Calculated properties

amorphous InGaZnO₄ with 6.9 OH groups/nm², surface Zn atom (bonded to 3 O, and to O of the adsorbate; 1.1 Å below the adsorbate-free surface's top heavy atom) beside the adsorbed product of the step O-ZnEt* + H2O → O-Zn(OH)* + C2H6 (earlier: ZnEt2 binds at O-H and loses Et as C2H6), 0.86 nm⁻² coverage
functional: PBEsol ΔSCF on r²SCAN+rVV10 geometries
remark: its lab check passed, but had no case like this; one small patch, and a learned potential made the glass; the surface is metastable, as it has a lower form; the product may have lower forms
binding energy offset of the zinc 2p3/2 photoemission peak from the substrate's own peak: 0.36 eV